Relaxed structures from a DFT study of Na on Ga's site in GaN (P63mc)

They can include metastable forms, forms that only their symmetry keeps from distorting, and reference structures, such as a clean host or a free molecule. Many lattices were held, and may come from another functional. Learned potentials proposed many of the starting structures, and made any amorphous part.

A supercell with the defect (35 Ga, 36 N and 1 Na atoms, net moment 2 μB), relaxed in r2SCAN:
72
Lattice="-7.9599 2.7574 5.1846 7.9599 -2.7574 5.1846 4.7759 8.2721 5.1846" pbc="T T T"
N -0.015 1.849 1.935
Ga -1.587 0.923 2.593
Ga 1.591 0.957 2.585
N 6.393 -1.839 4.536
N -1.588 0.926 4.546
N 4.781 0.921 4.549
N 1.589 1.141 4.461
N -3.182 3.679 4.538
N -0.022 3.712 4.546
N 3.207 3.69 4.544
Ga 4.826 -0.9 5.205
Ga -3.173 1.847 5.179
Ga 3.182 1.846 5.183
Ga 6.368 1.844 5.186
Ga 0.005 1.859 5.18
Ga -1.603 4.602 5.19
Ga 1.6 4.571 5.183
Ga 4.78 4.596 5.184
Ga 3.179 7.355 5.177
N 4.777 -0.921 7.146
N -3.17 1.847 7.128
N 0.002 1.844 7.137
N 3.185 1.838 7.137
N 6.365 1.84 7.136
N -4.758 4.597 7.121
N -1.593 4.599 7.14
N 1.596 4.592 7.137
N 4.777 4.583 7.13
N 7.957 4.579 7.132
N 0.002 7.346 7.145
N 3.169 7.363 7.125
N 6.367 7.359 7.153
Ga 4.759 6.429 7.727
Ga 7.975 6.429 7.721
Ga -1.583 0.924 7.771
Ga 1.593 0.908 7.774
Ga 4.773 0.922 7.773
Ga 7.955 0.92 7.782
Ga -3.183 3.68 7.781
Ga 0.001 3.678 7.773
Ga 3.184 3.67 7.773
Ga 6.364 3.674 7.779
Ga 9.55 3.667 7.778
Ga -4.777 6.426 7.783
Ga -1.595 6.436 7.777
Ga 1.594 6.429 7.777
Ga -0.004 9.192 7.797
N 4.53 6.302 9.633
N 8.21 6.289 9.633
N 1.593 0.935 9.744
N 9.569 3.647 9.728
N -0.004 3.685 9.725
N 3.168 3.656 9.724
N 6.361 3.688 9.735
N -1.595 6.435 9.726
N 1.569 6.427 9.729
N -3.195 9.188 9.759
N 0.019 9.184 9.765
Na 6.372 7.33 10.306
Ga -1.591 10.117 10.347
Ga 3.187 1.827 10.369
Ga 0.01 1.85 10.367
Ga 7.976 4.541 10.388
Ga 1.589 4.589 10.369
Ga 4.755 4.559 10.388
Ga -0.012 7.348 10.37
Ga 3.14 7.375 10.387
N 1.592 4.588 12.321
N 4.77 4.593 12.329
N 3.176 7.353 12.331
N 6.368 7.337 12.513
Ga 4.78 6.435 12.978

A supercell with the defect (35 Ga, 36 N and 1 Na atoms, net moment 2 μB), relaxed in HSE06:
72
Lattice="-7.9599 2.7574 5.1846 7.9599 -2.7574 5.1846 4.7759 8.2721 5.1846" pbc="T T T"
N -0.016 1.851 1.936
Ga -1.585 0.926 2.595
Ga 1.592 0.965 2.601
N 6.393 -1.837 4.538
N -1.585 0.929 4.547
N 4.779 0.926 4.549
N 1.59 1.113 4.47
N -3.183 3.686 4.538
N -0.022 3.715 4.548
N 3.206 3.696 4.547
Ga 4.85 -0.882 5.215
Ga 3.165 1.846 5.178
Ga 6.367 1.847 5.186
Ga -3.169 1.855 5.175
Ga 0.023 1.857 5.177
Ga -1.601 4.597 5.19
Ga 1.6 4.571 5.182
Ga 4.776 4.596 5.182
Ga 3.179 7.358 5.177
N 4.777 -0.918 7.149
N 0.005 1.846 7.138
N 3.183 1.838 7.137
N 6.365 1.844 7.138
N -3.165 1.851 7.125
N -4.758 4.601 7.121
N -1.592 4.602 7.141
N 1.595 4.596 7.137
N 4.775 4.582 7.131
N 7.959 4.577 7.131
N 3.166 7.366 7.125
N 0.001 7.349 7.15
N 6.369 7.359 7.161
Ga 4.758 6.43 7.687
Ga 7.982 6.43 7.684
Ga -1.576 0.93 7.771
Ga 1.593 0.896 7.769
Ga 4.769 0.928 7.772
Ga 7.954 0.92 7.784
Ga -3.183 3.684 7.779
Ga 0.002 3.677 7.773
Ga 3.18 3.666 7.77
Ga 6.364 3.676 7.777
Ga 9.553 3.665 7.777
Ga -4.779 6.426 7.788
Ga -1.596 6.436 7.783
Ga 1.593 6.43 7.778
Ga -0.013 9.2 7.8
N 4.491 6.279 9.62
N 8.247 6.27 9.619
N 1.594 0.936 9.746
N -0.006 3.686 9.726
N 3.164 3.661 9.724
N 6.359 3.693 9.737
N 9.567 3.654 9.728
N -1.595 6.438 9.729
N 1.572 6.427 9.73
N -3.195 9.19 9.769
N 0.023 9.185 9.77
Na 6.37 7.3 10.292
Ga -1.59 10.12 10.341
Ga 3.182 1.827 10.369
Ga 0.015 1.85 10.368
Ga 4.749 4.527 10.405
Ga 7.976 4.515 10.403
Ga 1.583 4.589 10.372
Ga -0.013 7.348 10.366
Ga 3.114 7.394 10.4
N 1.592 4.589 12.323
N 4.77 4.596 12.334
N 3.179 7.356 12.335
N 6.368 7.334 12.498
Ga 4.79 6.443 12.986

A supercell with the defect (35 Ga, 36 N and 1 Na atoms, net moment 2 μB), relaxed in PBEsol:
72
Lattice="-7.9599 2.7574 5.1846 7.9599 -2.7574 5.1846 4.7759 8.2721 5.1846" pbc="T T T"
N -0.009 1.847 1.938
Ga -1.586 0.922 2.588
Ga 1.591 0.944 2.585
N 6.409 -1.839 4.534
N -1.587 0.924 4.543
N 4.782 0.914 4.548
N 1.588 1.164 4.463
N -3.181 3.676 4.536
N -0.023 3.717 4.543
N 3.207 3.688 4.542
Ga 4.805 -0.928 5.183
Ga -3.174 1.844 5.179
Ga 3.192 1.844 5.183
Ga 6.367 1.839 5.182
Ga -0.003 1.869 5.178
Ga -1.604 4.609 5.187
Ga 1.601 4.573 5.182
Ga 4.783 4.593 5.184
Ga 3.175 7.357 5.173
N 4.779 -0.923 7.138
N -3.172 1.845 7.123
N -0.001 1.845 7.135
N 3.187 1.838 7.137
N 6.365 1.838 7.133
N -4.76 4.593 7.125
N -1.596 4.599 7.138
N 1.596 4.589 7.136
N 4.778 4.584 7.127
N 7.954 4.577 7.125
N 0.001 7.345 7.137
N 3.171 7.361 7.121
N 6.369 7.353 7.15
Ga 4.76 6.428 7.75
Ga -1.588 0.923 7.773
Ga 1.592 0.932 7.786
Ga 4.776 0.917 7.77
Ga 7.957 0.921 7.779
Ga -3.181 3.674 7.781
Ga -0.001 3.681 7.773
Ga 3.187 3.673 7.775
Ga 6.366 3.673 7.779
Ga 9.545 3.669 7.778
Ga -4.778 6.424 7.78
Ga -1.594 6.436 7.771
Ga 1.594 6.428 7.772
Ga 7.98 6.42 7.763
Ga 0.012 9.181 7.792
N 4.542 6.311 9.64
N 8.184 6.301 9.645
N 1.598 0.934 9.75
N 9.573 3.638 9.726
N -0.001 3.684 9.724
N 3.168 3.65 9.725
N 6.36 3.687 9.732
N -1.597 6.432 9.72
N 1.563 6.427 9.723
N -3.192 9.187 9.755
N 0.018 9.182 9.757
Na 6.371 7.347 10.339
Ga 3.194 1.827 10.37
Ga 0.009 1.85 10.368
Ga 1.592 4.591 10.366
Ga 4.756 4.576 10.373
Ga 7.981 4.57 10.366
Ga -0.014 7.345 10.37
Ga 3.149 7.363 10.374
Ga -1.587 10.113 10.358
N 1.593 4.588 12.318
N 4.769 4.592 12.323
N 3.172 7.353 12.325
N 6.363 7.347 12.57
Ga 4.759 6.427 12.977

A supercell with the defect (35 Ga, 36 N and 1 Na atoms, net moment 2 μB), relaxed in RPBE:
72
Lattice="-7.9599 2.7574 5.1846 7.9599 -2.7574 5.1846 4.7759 8.2721 5.1846" pbc="T T T"
N -0.008 1.847 1.939
Ga -1.586 0.922 2.587
Ga 1.591 0.94 2.588
N 6.407 -1.837 4.536
N -1.587 0.924 4.542
N 4.782 0.914 4.548
N 1.587 1.144 4.47
N -3.18 3.677 4.536
N -0.022 3.714 4.544
N 3.206 3.685 4.543
Ga 4.802 -0.926 5.185
Ga -3.174 1.845 5.179
Ga 3.191 1.84 5.183
Ga 6.367 1.839 5.183
Ga -0.002 1.866 5.179
Ga -1.604 4.609 5.187
Ga 1.601 4.572 5.182
Ga 4.783 4.593 5.184
Ga 3.175 7.358 5.172
N 4.779 -0.922 7.138
N -3.174 1.845 7.123
N -0.002 1.845 7.135
N 3.187 1.838 7.137
N 6.366 1.838 7.134
N -4.762 4.592 7.126
N -1.596 4.599 7.139
N 1.596 4.589 7.137
N 4.778 4.586 7.128
N 7.954 4.579 7.126
N 0.002 7.345 7.138
N 3.172 7.361 7.121
N 6.37 7.353 7.149
Ga 4.764 6.43 7.747
Ga -1.59 0.924 7.774
Ga 1.591 0.933 7.782
Ga 4.777 0.917 7.77
Ga 7.958 0.92 7.779
Ga -3.182 3.674 7.781
Ga -0.001 3.681 7.773
Ga 3.188 3.674 7.775
Ga 6.366 3.674 7.779
Ga 9.545 3.669 7.779
Ga -4.778 6.424 7.78
Ga -1.593 6.436 7.772
Ga 1.595 6.428 7.771
Ga 7.977 6.422 7.764
Ga 0.012 9.182 7.788
N 4.551 6.316 9.644
N 1.598 0.933 9.746
N 9.572 3.639 9.727
N 0 3.684 9.725
N 3.17 3.652 9.725
N 6.361 3.687 9.733
N 8.17 6.308 9.651
N -1.596 6.432 9.721
N 1.566 6.428 9.724
N -3.192 9.187 9.752
N 0.017 9.183 9.754
Na 6.367 7.341 10.34
Ga 3.194 1.827 10.37
Ga 0.009 1.851 10.368
Ga 1.593 4.592 10.366
Ga 4.76 4.575 10.376
Ga 7.979 4.571 10.368
Ga -0.014 7.346 10.37
Ga 3.149 7.367 10.377
Ga -1.588 10.114 10.357
N 1.594 4.589 12.319
N 4.77 4.593 12.324
N 3.172 7.354 12.326
N 6.363 7.346 12.553
Ga 4.758 6.427 12.974
